DFT-r2SCAN gives the (110) surface of Cs2AgGaCl6 in Fm-3m (10.8 Å film) an electron affinity (EA) of 4.6 eV. DFT-HSE06 gives the (110) facet of Ga2SiS in I-42d (9.8 Å film) an electron affinity (EA) of 4.1 eV. SCAN+rVV10 gives the (11-20) facet of CsCaSbBr6 in P312 (14.7 Å film) an electron affinity (EA) of 3.5 eV. DFT-r2SCAN predicts that the (11-20) facet of Cs2NaMnH6 in P-3m1 (12.4 Å film) has an electron affinity (EA) of 1.3 eV. HISS gives the (100) facet of In6P5As in C2 (12.5 Å film) an electron affinity (EA) of 3.8 eV. r²SCAN+rVV10 gives the (11-20) facet of SrCoAsO6 in P312 (4.9 Å film) an electron affinity (EA) of 6.2 eV. DFT (LDA) gives a two-dimensional crystal of platinum ditelluride (PtTe2) in P63mc (1 layer) an electron affinity (EA) of 4.3 eV. DFT-PBEsol predicts that the (11-20) facet of Ga2Al2N3P in R3m (4.9 Å film) has an electron affinity (EA) of 4.1 eV. sX-LDA predicts that the (110) facet of barium zinc oxysulfide (BaZnOS) in Pca21 (10.2 Å film) has an electron affinity (EA) of 2.1 eV. WC gives the (001) facet of LiCaSb in Pnma (8.2 Å film) an electron affinity (EA) of 1.2 eV. HSE06+D3 predicts that a sheet of ZrS2I2 in C2/m (4 layers) has an electron affinity (EA) of 4.3 eV. DFT-PBEsol predicts that substitutional Sb on the Te site in a sheet of Li2TeI6 (1 in 7) has an electron affinity (EA) of 6.0 eV.